Simulation summary

PBEsol run on ScNaNCl (R3m), neutral Sc-on-Na antisite defect, 52-atom supercell finished: total magnetization of the cell = 2 μ_B, largest local magnetic moment (spin contribution) = 0.298 μ_B
PBEsol run on ZnSnO3 (zinc metastannate) (#12), (100) slab, 19.0 Å thick film finished: E_vac − E_VBM = 6.10 eV